monoclinic Cu₂SiSe₃ [Cm, monoclinic], Cm configuration, 50% heteroatomic pairs by optB86b-vdW -> formation energy -0.2 eV/atom
rhombohedral Pt₃AuAs₈ [R-3, rhombohedral] by BEEF-vdW (remark: doubtful: it includes the strain energy of another functional's geometry) -> formation energy -0.3 eV/atom
Na2LiRhH6 [P-3m1] by DFT-LDA -> formation energy -0.5 eV/atom
monoclinic In₆S₂Se₂Te₅ [C2/m, monoclinic] by r2SCAN+D3(BJ) -> formation energy -0.5 eV/atom
Mo4Al [I4/m] by r2SCAN meta-GGA -> formation energy -0.1 eV/atom
orthorhombic CsTlCu₂Cl₄ [I222, orthorhombic] by GGA-PBEsol -> formation energy -1.0 eV/atom
Ca2RuNbO6 [C2/m] by MS-PBEl (remark: doubtful: it includes the strain energy of another functional's geometry) -> formation energy -2.4 eV/atom
cubic MnCu₂Ga [Fm-3m, cubic], starting from the Fm-3m structure by GGA-PBEsol -> formation energy 0.0 eV/atom
monoclinic Co₂Ge₃ [C2/c, monoclinic] by mBEEF (remark: doubtful: it includes the strain energy of another functional's geometry) -> formation energy -0.1 eV/atom
tetragonal VZnHgGa [I4/mmm, tetragonal] by HSE06 hybrid DFT (remark: doubtful: it includes the strain energy of another functional's geometry) -> formation energy 0.1 eV/atom
triclinic Li₂SOH₂ [P1, triclinic], P1 configuration, 58% heteroatomic pairs by r2SCAN meta-GGA -> formation energy -1.2 eV/atom
r-BS [R-3m] by r2SCAN+rVV10 -> formation energy -0.5 eV/atom
trigonal In₈N₃As₄Sb [P3m1, trigonal] by TM (remark: doubtful: it includes the strain energy of another functional's geometry) -> formation energy 0.1 eV/atom
cubic RuVCoGa [F-43m, cubic] by RPA@PBEsol (remark: doubtful: it includes the strain energy of another functional's geometry) -> formation energy -0.4 eV/atom
trigonal AuCd₂SnBi [P3m1, trigonal] by WC -> formation energy 0.0 eV/atom
orthorhombic AgGaSe₂ [Ibam, orthorhombic] by r2SCAN meta-GGA -> formation energy -0.4 eV/atom; vs observed: AgGaSe2 (I-42d): formation enthalpy -0.6203 eV/atom (298 K, EMF)